DFT results

## bare α-Al2O3(0001), ordered monolayer of the carboxylic acid C7H6O2 (R-COOH → RCOO* + H*, R = phenyl, H* on a surface anion), 5.11 molecules per nm², 2 per cell
rev-vdW-DF2 results
remark: not checked against measurements
reaction energy per molecule relative to the uncoated surface and gas-phase molecules (negative = favorable): -2.46 eV
ΔE_rxn per unit area (vs uncoated surface + gas, negative if exothermic): -12.6 eV/nm²

## pristine Cu(111), ordered monolayer of the phosphonic acid C10H6F17O3P (R-PO(OH)2 → RPO3H* + ½ H2, R = 1H,1H,2H,2H-perfluorodecyl), 2-molecule cell, 3.64 molecules/nm²
BEEF-vdW on rev-vdW-DF2 geometries results
remark: not checked against measurements
reaction energy per molecule relative to the uncoated surface and gas-phase molecules (negative = favorable): -1.78 eV
work function of the surface without the monolayer: 4.97 eV

## pristine Ru(0001), ordered monolayer of the thiol C11H22S (R-SH → RS* + ½ H2, R = undec-10-enyl), 1-molecule cell, 5.29 molecules/nm²
BEEF-vdW on rev-vdW-DF2 geometries results
remark: not checked against measurements
reaction energy per molecule relative to the uncoated surface and gas-phase molecules (negative = favorable): -2.47 eV
work function of the surface without the monolayer: 5.23 eV